Simulation summary

| Compound | Space group | Theory | Result |
|---|---|---|---|
| NiRu2Pt2 | I4/mmm | r2SCAN+SOC | orbital moment of Pt for c-axis magnetisation 0.040 μ_B; orbital magnetic moment of nickel with spins along [110] 0.033 μ_B; orbital magnetic moment of platinum with spins along [110] 0.047 μ_B |
| manganese(IV) carbonate | P2₁/c | r2SCAN+U | single-axis rms displacement u_rms (Mn, 298 K) 0.068 Å; single-axis rms displacement u_rms (C, 298 K) 0.076 Å; single-axis rms displacement u_rms (O, 298 K) 0.091 Å |
| SmAu₃Al₇ | R3̄c | r²SCAN | EFG V_zz (Au) -6.24 ×10²¹ V/m²; gold electric field gradient (EFG) asymmetry parameter 0.83; magnitude of the Au quadrupole coupling constant 82.6 MHz; max. NQR freq. (Au) 45.8 MHz |
| Ca₄C₃S | P1̄ | r²SCAN | first-neighbor distance r(C–C) 1.34 Å; closest Ca–C contact distance 2.49 Å; closest Ca–S contact distance 2.72 Å |